First-principles data

When a neutral Ga vacancy (next to 4 P) in In5Ga2P5As2 (space group Imm2) (28-atom cell, from the pure elements) is calculated with PET-MAD-S 1.6 (machine-learned potential), the formation energy is 4.52 eV. When Sc7In (space group Fm-3m) is calculated with r2SCAN, the unit-cell parameter a is 9.186 Å. When the PdAuSnBi(11-20) surface (space group P3m1) (film 8.6 angstroms in thickness) is calculated with SCAN+rVV10, the E_vac − EF is 4.59 eV. When HfNbInC (space group P-3m1) is calculated with PBEsol, the average DOS within approximately ±0.4 eV of the Fermi level is 0.338 states/eV per atom. When Zr3TiVAg (space group I4/mmm) is calculated with WC (remark: doubtful), the calculated bandgap is 0.00 eV. When the CaGa2Al2(100) surface (space group P4/nmm) (film 8.6 angstroms in thickness) is calculated with WC, the average DOS within approximately ±0.2 eV of the Fermi level is 0.400 states/eV per atom. When the TaMoN(010) surface (space group Cm) (film 4.4 angstroms in thickness) is calculated with MVS, the average DOS within approximately ±0.2 eV of the Fermi level is 0.436 states/eV per atom. When the (110) surface of Ag2CuAl (space group P4mm) (4.3 Å film) is calculated with r2SCAN, the mean nearest-neighbor separation is 2.567 Å, the height difference between the highest and lowest nuclei in the film is 2.482 Å and the closest atom–atom distance is 2.475 Å. When Cu-site W (W_{Cu}) in CaCuO2 (space group P4/mmm) (substitution level 1/8) is calculated with LDA, the average DOS within approximately ±0.4 eV of the Fermi level is 0.198 states/eV per atom. We ran r2SCAN on KHg4Bi3 (space group P4/mmm) and found that its mean atomic volume is 32.6 A^3/atom. We ran PBEsol on the (010) surface of AlSb (space group Cm) (8.0 Å film) and found that its mean nearest-neighbor separation is 2.692 Å, its height difference between the highest and lowest nuclei in the film is 8.223 Å and its closest atom–atom distance is 2.563 Å. We ran r2SCAN on Ir2AuSi2 (space group I4/mmm) and found that its E_f is -0.51 eV per atom. When a neutral S monovacancy (V_{S}) (site 2 of 4) in TiPt3S8 (space group P-3m1) (48-atom simulation cell, with respect to the elemental phases) is calculated with optB88-vdW (remark: doubtful: it includes the strain energy of another functional's geometry), the formation energy is 1.97 eV. When SrTiVO5 (space group C2/c) is calculated with PBEsol, the average DOS within approximately ±0.4 eV of the Fermi level is 0.402 states/eV per atom, the spin polarization near EF is 56.81 % and the max. atomic spin moment ms is 0.509 Bohr magnetons. When a 2D slab of NbMo2Se6 (space group Cm) (layer count 2) is calculated with r2SCAN+D3(BJ), the cleavage energy is 0.52 J/m^2. When RbCrI3 (space group P-1) is calculated with LDA+U, the max. atomic spin moment ms is 3.868 Bohr magnetons. When B8 aluminum monophosphide is calculated with PBEsol, the average DOS within approximately ±0.4 eV of the Fermi level is 0.198 states/eV per atom. We ran r2SCAN on the (110) surface of HfTiMoPd (space group P4mm) (4.6 Å film) and found that its mean nearest-neighbor separation is 2.572 Å, its height difference between the highest and lowest nuclei in the film is 2.322 Å and its closest atom–atom distance is 2.482 Å. We ran HSE06 on a neutral Ca monovacancy (V_{Ca}) in CaPdCd (space group Pnma) (supercell of 24 atoms) and found that its average DOS within approximately ±0.4 eV of the Fermi level is 0.343 states/eV per atom. We ran r2SCAN on the (010) surface of Sc3Ir2Co (space group Cmmm) (13.4 Å film) and found that its average DOS within approximately ±0.2 eV of the Fermi level is 0.546 states/eV per atom, its spin polarization near EF is -16.25 % and its max. atomic spin moment ms is 1.551 Bohr magnetons. We ran LDA on a neutral Ir-on-Mg antisite in MgNb2Ir3 (space group P4/mmm) (24-atom cell, from the pure elements) (remark: doubtful: it includes the strain energy of another functional's geometry) and found that its formation energy is 2.24 eV. When the CrB-type manganese monoboride(001) surface (film 4.4 angstroms in thickness) is calculated with HSE06, the magnetic moment is 1.42 Bohr magnetons per atom. When V substituting for Ge in orthorhombic ZnGeN2 (space group Pna21) (1 in 8) is calculated with SCAN+rVV10 (remark: doubtful: it includes the strain energy of another functional's geometry), the substitution energy is -1.15 eV. We ran HSE06 on Mo-site Nb (Nb_{Mo}) in Ti3MoRuCo (space group P4mm) (substitution level 1/4) and found that its substitution energy is 0.53 eV. We ran HSE06 on Al-site Pb (Pb_{Al}) in Y3Zn9Al2 (space group C2/m) (substitution level 1/4) and found that its average DOS within approximately ±0.4 eV of the Fermi level is 0.357 states/eV per atom. When the (010) surface of SnZrS3 (space group Pnma) (7.4 Å film) is calculated with PBEsol, the electron affinity χ is 4.50 eV. When BaSr3Au4Sn4 (space group C2/m) is calculated with PBEsol, the average DOS within approximately ±0.4 eV of the Fermi level is 0.553 states/eV per atom. We ran HSE06 on Zr4NbCN4 (space group R-3m) and found that its average DOS within approximately ±0.4 eV of the Fermi level is 0.271 states/eV per atom. When LaCo2Zn5 (space group Immm) is calculated with r2SCAN, the unit-cell parameter a is 3.912 Å, the cell length b is 7.206 Å and the c is 9.113 Å. When Si-site Ge (Ge_{Si}) (8-fold site) in Nb5Si4 (space group P6_3/mcm) (substitution level 1/16) is calculated with r2SCAN, the unit-cell parameter a is 7.832 Å, the c is 5.334 Å, the mean dopant–neighbour distance over the 8 closest atoms is 2.578 Å and the relative change in volume per atom is 0.445 %. We ran PBEsol on Zn-site Cd (Cd_{Zn}) (site 2 of 5) in Ag3CuZn12 (space group P4/mmm) (doped with 8.33% cadmium) and found that its average DOS within approximately ±0.4 eV of the Fermi level is 0.268 states/eV per atom. We ran r2SCAN+SOC on Ti-site Ta (Ta_{Ti}) in Ti3Ni4 (space group R-3) (substitution level 1/12) (remark: doubtful: it includes the strain energy of another functional's geometry) and found that its substitution energy is 0.46 eV.